Computed values

r²SCAN gives CdZnMgSeTe$_2$ (C2) a formation energy per atom of -0.82 eV per atom.
r²SCAN gives ZnHg$_2$PbTe$_4$ (R3m) a formation energy per atom of -0.27 eV per atom.
PET-OMat-S (machine-learned potential) gives Sn$_2$CaSb (P4/mmm) a formation energy per atom of -0.38 eV per atom.
AM05 predicts that Co2PdNi3As3 (Amm2) has a formation energy per atom of -0.29 eV per atom.
PET-OMAD-S (machine-learned potential) predicts that Rb2MgZnSTe2 (Cm) has a formation energy per atom of -0.96 eV per atom.
GGA-PBEsol gives Sc$_2$Ge (P4/nmm) a formation energy per atom of -0.73 eV per atom.
GGA-PBEsol gives RuZn$_3$ (P6$_3$/mmc) a formation energy per atom of -0.10 eV per atom.
SevenNet-l3i5 (machine-learned potential) gives HfScY (I4mm) a formation energy per atom of 0.11 eV per atom.